(1 1 1)-oriented LiCd surface in No. 227, 11.2 Å film; DFT-LDA; nearest-neighbor distance averaged over all atoms: 2.737 angstrom; slab thickness d between the centres of the outermost atoms: 10.08 angstrom; closest atom–atom distance: 2.634 angstrom
(1 0 0)-oriented MnP-type CrAs surface, 8.4 Å film; DFT (PBEsol) (remark: doubtful: the cells may differ in a second way, such as a distortion that only some of them made, so their differences needn't come from the stated change); nearest-neighbor distance averaged over all atoms: 2.429 angstrom; slab thickness d between the centres of the outermost atoms: 8.772 angstrom; closest atom–atom distance: 2.373 angstrom